First-principles data

Crystal & Symmetry & Method & Th mass concentration at the RPA equilibrium volume [g/cm^3] \\
\hline
thorium nickel carbide Th₂NiC₂ & I4/mmm, no. 139 & derived from the RPA on the volume (on r2SCAN's orbitals) & 8.78 \\
Th2AlC2 & I4/mmm & derived from the RPA on the volume (on r2SCAN's orbitals) & 8.26 \\
ThPtP & P-6m2 & derived from the RPA on the volume (on r2SCAN's orbitals) & 6.37 \\
Th₃B₂N₃ & Cmmm, no. 65 & derived from the RPA on the volume (on r2SCAN's orbitals) & 10.04 \\
intermetallic Th₂OsSn & Fm3̄m, no. 225 & derived from the RPA on the volume (on r2SCAN's orbitals) & 7.52 \\